First-principles data

Cr3SCl7 (P3m1) was studied in r2SCAN+U+rVV10, where its nearest-neighbour Cr–S distance equals 2.34 Å and its nearest-neighbour Cr–Cl distance equals 2.36 Å.
Ga3AgY (I-4m2) was studied in DFT-r2SCAN, where its electronic density of states at the Fermi level N(E_F) equals 0.19 per eV per atom.
Fe2Rh4Ir3 (C2/m) was studied in DFT-r2SCAN, where its magnitude of m_s(Fe) with SOC equals 3.25 μB.
Within DFT-r2SCAN, SrMgAu2Al (I-4m2) is found to have a Bader partial charge averaged over Sr sites of 1.43 e, a Bader partial charge averaged over Mg sites of 1.53 e, a Bader partial charge averaged over Au sites of -2.13 e and a Bader partial charge averaged over Al sites of 1.30 e.
Within DFT-r2SCAN, Cu4ScP2 (R-3m) is found to have a 3d orbital population per Sc atom (occupied states) of 2.0, a band center ε_3d − E_F of occupied Sc states of -3.06 eV, a 3d orbital population per Cu atom (occupied states) of 9.7, a band center ε_3d − E_F of occupied Cu states of -3.87 eV, a 3p orbital population per P atom (occupied states) of 4.2 and a band center ε_3p − E_F of occupied P states of -4.85 eV.
Sr3Sn2S7 (Pbam) was studied in r2SCAN+SOC, where its VB spin splitting equals 0.00 meV, its linear-in-k valence-band spin-splitting parameter equals 0.00 eV Å, its conduction-band spin splitting equals 0.00 meV and its coefficient α of the linear-in-k spin splitting in the conduction band equals 0.00 eV Å.
Within DFT-r2SCAN, UCu2Ge2 (I4/mmm) is found to have a max. atomic-sphere spin moment m_s of 2.51 μB. In experiments on it, the ordered moment is 1.6 μB (ThCr2Si2 type, for U).
Within r2SCAN+U shifted to the HSE06 gap, NbMnO4 (Pm) is found to have a static index of refraction (electronic only) of 2.23, an ε_inf of 4.99, a refractive index at a wavelength of 589 nm of 2.31, a Δn (long-wavelength limit) of 0.310, a birefringence value (Δn) at λ = 589 nm of 0.340 and an Abbe number of 21.
BaIrAl4 (Pmma) was studied in DFT-r2SCAN, where its lightness (L*) equals 75, its redness (a*) equals -2, its b* coordinate in CIELAB colour space equals 2 and its CIELAB chroma C* equals 2.
Sn3Ir2NiScLa2 (Amm2) was studied in DFT-r2SCAN, where its Fermi-level DOS projected onto La 5d orbitals (per eV per La atom) equals 0.39, its Fermi-level DOS projected onto La 4f orbitals (per eV per La atom) equals 0.049, its Fermi-level DOS projected onto Sc 3d orbitals (per eV per Sc atom) equals 0.53, its Fermi-level DOS projected onto Ni 3d orbitals (per eV per Ni atom) equals 0.43, its Fermi-level DOS projected onto Ir 5d orbitals (per eV per Ir atom) equals 0.53 and its Fermi-level DOS projected onto Sn 5s orbitals (per eV per Sn atom) equals 0.037.
Within DFT-r2SCAN, Sr2InAlS5 (Cmc21) is found to have a nearest-neighbour Al–S distance of 2.21 Å, a nearest-neighbour In–S distance of 2.50 Å and a nearest-neighbour Sr–S distance of 2.97 Å.
CdTlIBr2 (P2_1/m) was studied in r2SCAN+rVV10, where its volume per atom equals 34.7 Å³ per atom.